DFT results

According to r2SCAN0, Pb-site Co (site 1 of 2) in orthorhombic Pb3O4 [Pbam] (1-in-12 replacement) has a computed widest DOS gap near the Fermi level E_F of 2.037 eV, a computed HOMO-LUMO energy gap ΔE_HL of 2.037 eV, a total spin magnetic moment of the cell of 1 μB and a maximum site-projected spin moment of 1.438 μB. As measured, undoped Pb3O4 (red lead, P42/mbc) has a band gap of 2.25 eV.
At the DFT-r2SCAN level, the (100) surface of SrPdCuAsSb [P4/nmm] (9.0 Å film) shows an avg. NN distance r_NN of 2.684 Å, a distance between the top and bottom atomic planes of the slab of 7.268 Å and a min. internuclear distance of 2.472 Å.
At the PET-OMat-S (machine-learned potential) level, trigonal Cs3Cl2Br [P-3m1] shows a formation energy from the elements of -2.05 eV per atom.
According to DFT (LDA), TaNbNiSi2 [Cm] (remark: doubtful: it includes the strain energy of another functional's geometry) has an enthalpy of mixing ΔH_mix from the Immm end members Nb2NiSi2 and Ta2NiSi2 of -1.042 meV/atom.
According to PET-OMat-S (machine-learned potential), rhombohedral TlAsTe2 [R3m] has a c44 of 16.78 GPa, a Poisson's ratio (Voigt–Reuss–Hill average) of 0.304, a longitudinal wave velocity of the polycrystalline aggregate of 2.683 km s⁻¹, a transverse sound velocity v_t of the polycrystalline aggregate of 1.423 km s⁻¹ and an elastic Debye temperature θ_D of 150.0 K.
At the PET-MAD-S 1.6 (machine-learned potential) level, a neutral Ga-on-Mg antisite defect (next to 8 Au, 2 Ga and 4 Mg) in monoclinic Mg5Au6Ga [C2/m] (24-site supercell, all Δμ = 0 relative to the elemental phases) shows a defect formation enthalpy ΔH_f of 1.07 eV.
According to DFT (LDA), Na substituting for Ca (11-fold site) in Ca2Pd3Sn2 [R3m] (12.5% Na) has a DOS near E_F (about ±0.4 eV) of 0.513 states/eV per atom.
According to DFT-r2SCAN, a neutral vacant Sc site (site 2 of 2) in orthorhombic Sc4In3N7 [Immm] (28-atom simulation cell) has an average displacement of first-nearest-neighbor atoms away from the defect site of 0.150 Å and a displacement d_max of the most displaced host atom of 0.162 Å.
At the DFT-HSE06 level, Sb substituting for Se (4-fold site) in Rb2ThAg2Se4 [C2/m] (12.5% Sb) (remark: doubtful) shows a computed widest DOS gap near the Fermi level E_F of 0.991 eV, a total spin magnetic moment of the cell of 0.000 μB and a maximum site-projected spin moment of 0.000 μB.
According to PBEsol+DMFT, Zn-site Al in tetragonal Sc4Co3Zn [P4/mmm] (1-in-4 replacement) has a largest lasting magnetic moment of any d shell in the paramagnetic regime of 0.304 μB and a largest instantaneous d-electron local moment of 1.458 μB.
According to DFT-r2SCAN, the (100) surface of CoPdNi [C2/m] (21.3 Å film) has a surface energy per unit area of 1.90 J m-2.
According to DFT-HSE06, tetragonal Cs2CaCl4 [I4/mmm] has a mean atomic volume of 36.4 Å³/atom.
According to DFT-PBEsol, Ag4C4N4Te3S [Pm] has an orientationally averaged effective hole mass (harmonic average) of 0.452 m_0 and an enthalpy of mixing ΔH_mix from the Pnnm end members AgCNS and AgCNTe of 8.110 meV/atom.
At the PET-OMAD-S (machine-learned potential) level, C-site P in orthorhombic Al4CO4 [Cmc2_1] (1-in-6 replacement) shows a substitution energy of 0.59 eV.
According to SOGGA, a neutral Zr-on-Cr antisite defect in rhombohedral ZrTi3CrC5 [R3m] (40-site supercell, all Δμ = 0 relative to the elemental phases) (remark: doubtful: it includes the strain energy of another functional's geometry) has a defect formation enthalpy ΔH_f of -1.42 eV.
According to BEEF-vdW, the (110) surface of Ti3TaRu4 [P4/mmm] (10.9 Å film) has a DOS near E_F (about ±0.2 eV) of 0.710 states/eV per atom.